Simulation summary

HSE06 hybrid DFT run on monoclinic HfO2 in P21/c, S on O's site next to Y on Hf's site (remark: S_O–Y_Hf(+7) may not be converged; a level of S_O–Y_Hf may be missing) finished: net spin moment (charge +7) = 0 μB